DFT results

Y4RuPt3 (P4/mmm), (110) facet, slab thickness = 9.7 Å by HSE06 → calculated bandgap energy 0.0 eV
Hf3Nb3CoSb2 (P-62m) by HSE06 → calculated bandgap energy 0.0 eV